- Au5Cu4Ge (gold copper germanide) [No. 123]: PBEsol (remark: without LO-TO splitting) ω_max(Γ) 188 cm^-1
- Hf5RhSb2 [I4/mcm], (100) surface, 10.9 Å film: HSE06 DOS near E_F (about ±0.2 eV) 0.636 states/eV per atom
- ZrTa2SiC4 [P3m1], Y substituting for Zr, 1 in 4: HSE06 DOS near E_F (about ±0.4 eV) 0.312 states/eV per atom
- ordered GaAs0.875Sb0.125 [No. 156], neutral point defect Va_As (site 5 of 7), cell size N_atoms = 48: r²SCAN mean outward displacement of first-shell atoms from the defect site -0.327 angstrom, greatest distance moved by any host atom 0.443 angstrom
- GaAlP2 [P21/m], (001) surface, 6.4 Å film: GAM (remark: doubtful: it includes the strain energy of another functional's geometry) E_surf 0.44 J/m2
- GaAl4P3As2 (010) [No. 8], t_film = 3.9 Å: HSE06 E_surf 0.70 J/m2
- YB4 (yttrium boride) [No. 127], point defect Al_B (site 1 of 3), sublattice concentration 1/32: HSE06 ΔE_sub 5.32 eV
- Al3Zn3AsP2S3 [No. 8]: PBEsol E_f -0.68 eV atom⁻¹
- ordered In0.5Ga0.5As (11-20) [No. 166], t_film = 5.8 Å: HSE06 computed bandgap 0.00 eV [expt.: In0.5Ga0.5As (alloy): band gap = 0.8 eV (polycrystal, 100 K, direct, n = 5e16 to 2.5e18 cm-3, photoconductivity)]
- ScHfP2 (scandium hafnium phosphide) [No. 166], (10-10) facet, t_film = 6.4 Å: PBEsol work function Φ 4.00 eV
- Pd4Te [P-421c], (001) surface, 11.5 Å film: r²SCAN DOS near E_F (about ±0.2 eV) 0.612 states/eV per atom
- Mn2Rh2CoIrSi2 [P-4m2]: PBEsol+DMFT largest persistent d-electron local moment in the paramagnet 3.701 Bohr magnetons, maximum instantaneous local moment of a d shell 3.833 Bohr magnetons